Simulation summary

TaB(010)/Ta2C(10-10) | r2SCAN+rVV10 | interface separation energy: 5.61 J m-2 | shortest distance across the interface: 2.11 Å | contact potential difference V_CPD: 0.61 eV
Au1 Cu5 Pd2 (space group I4/mmm) | r2SCAN | magnitude of e²qQ/h at the Au site: 176 MHz | highest nuclear quadrupole resonance frequency of gold: 88.2 MHz
Ba2 Ga1 In1 O5 (space group Imma), Ba-site La, in the growth that favours it most | r2SCAN with HSE06 band edges (remark: further charges may be stable) | defect formation energy E^f for a mid-gap Fermi level: -0.25 eV
Au1 Cr1 S3 Sn1 (space group Cmcm), 197Au Mössbauer parameters | r2SCAN | gold quadrupole splitting Δ: -4.40 mm/s | principal component of the electric field gradient at the gold site: -41.4 ×10²¹ V/m² | (V_xx − V_yy)/V_zz at the Au site: 0.12
ordered K1.5Na0.5ThO3 (space group C2/c), Na-site Ho, in the growth that favours it most | r2SCAN with HSE06 band edges (remark: further charges may be stable) | defect formation energy E^f for a mid-gap Fermi level: -0.06 eV
Li2C2N8·2H2O (space group P-1), at 300 K | r2SCAN+rVV10 | median group velocity of heat-carrying phonons along the direction of lowest thermal conductivity: 1.7 km s⁻¹ | κ-weighted median phonon lifetime for transport along the least conductive direction: 8.3 ps
Ca1 La1 Pt2 Si2 (space group P-3m1) | r2SCAN | fraction of daylight transmitted by a 10-nm-thick film: 37 %
Ta2FePtSn2 (space group I-42d) | GW (G0W0@r2SCAN) | calculated band-gap energy: 1.0 eV
Au1 Ga2 Zr2 (space group P4/mbm), 197Au Mössbauer parameters | r2SCAN | gold quadrupole splitting Δ: -0.67 mm/s | principal component of the electric field gradient at the gold site: -6.30 ×10²¹ V/m² | (V_xx − V_yy)/V_zz at the Au site: 0.00
Cr1 Ir1 Pd2 (space group P4/mmm) | r2SCAN | magnitude of e²qQ/h at the Ir site: 67.8 MHz | highest nuclear quadrupole resonance frequency of iridium: 33.9 MHz | (V_xx − V_yy)/V_zz at the Pd site: 0.60
C4H10CaN8O6 (space group P-1) | r2SCAN+rVV10 shifted to the HSE06 gap | reciprocal dispersive power: 11
dizinc stannate (space group P4_122), Sn-site Sb, in the growth that favours it most | r2SCAN with HSE06 band edges (remark: further charges may be stable) | formation energy at the VBM for charge state 0: 0.47 eV
ZnPS3/PbI2 vdW heterojunction | HSE06 with a spin-orbit shift | calculated bandgap of PbI2: 2.450 eV | calculated bandgap of ZnPS3: 3.430 eV
K3 Li1 O9 Os2 (space group P6_3/mmc) | r2SCAN | Curie point temperature: 172 K | stiffness constant D in the magnon dispersion E = Dq²: 278 meV Å² | exchange stiffness constant A_ex: 1.1 pJ/m
Ba1 Ni2 (space group P2_1/m) | r2SCAN + SOC | orbital moment μ_L of Ba for spins parallel to [1 0 0.02]: 0.002 μB | orbital moment μ_L of Ba for spins parallel to [−0.05 0 1]: 0.000 μB
Au2Pb (space group Fd-3m) | r2SCAN | principal component of the electric field gradient at the gold site: -21.3 ×10²¹ V/m² | (V_xx − V_yy)/V_zz at the Au site: 0.00 | magnitude of e²qQ/h at the Au site: 281 MHz | highest nuclear quadrupole resonance frequency of gold: 141 MHz